Calculated properties

According to r2SCAN+rVV10, a free-standing (010) film of 4 cation layers cut from monoclinic (P21/c) HfO2 (bare) (remark: not checked against measurements; it may have no barrier to the lower form; only metastable; the k-mesh can miss a band edge) has a mean ionization potential (IP) of the top and bottom surfaces of 7.79 eV, a mean electron affinity of the two faces of 3.67 eV and a calculated energy band gap (counting any surface states) of 4.12 eV.